{"formula": "first-order saddle point on the gas-phase ligand-exchange pathway from Pt(CH₃)₂(CO)₂ + SiCl(CH₃)₃ to Pt(CH₃)Cl(CO)₂ + Si(CH₃)₄", "case": "on the singlet surface", "xc": "ωB97X-D3(BJ)", "unsigned imaginary frequency νi [cm-1]": 225, "length of the additional H-Si bond between the two reactants [Å]": 1.95, "H-Si MBO (additional reactant–reactant bond)": 0.15, "net charge of the first reactant fragment from Hirshfeld population analysis [e]": 0.25}
{"formula": "transition state of the gas-phase reaction Ru(C2H5)Cp(CO)2 + Si(OH)(OSiH3)3 → Ru(C2H5)(OH)(CO)2 + Si(OSiH3)3(cyclo[CHCHCHCHCH])", "case": "singlet path, step 2 of 2; second reactant: a molecular model of a lone silanol; surface modeled: silica", "xc": "ωB97X-D3(BJ)", "remark": "another of the model's groups binds in the highest saddle, which may lie too low", "unsigned imaginary frequency νi [cm-1]": 73, "length of the additional Ru-O bond between the two reactants [Å]": 2.32, "Ru-O MBO (additional reactant–reactant bond)": 0.15, "net charge of the first reactant fragment from Hirshfeld population analysis [e]": 0.23}
{"formula": "HfCl₃F + HCl → HfCl₄ + HF protolysis transition state in the gas phase", "case": "on the singlet surface", "xc": "ωB97X-D3(BJ)", "unsigned imaginary frequency νi [cm-1]": 474, "net charge of the first reactant fragment from Hirshfeld population analysis [e]": -0.04}
{"formula": "transition state of the gas-phase ligand exchange Ru(CH2CHCH2)2(cod) + Al(CH3)3 → Ru(CH2CHCH2)(CH3)(cod) + Al(CH2CHCH2)(CH3)2", "case": "singlet path, step 1 of 2; cod: 1,5-cyclooctadiene", "xc": "ωB97X-D3(BJ)", "unsigned imaginary frequency νi [cm-1]": 104, "net charge of the first reactant fragment from Hirshfeld population analysis [e]": 0.15}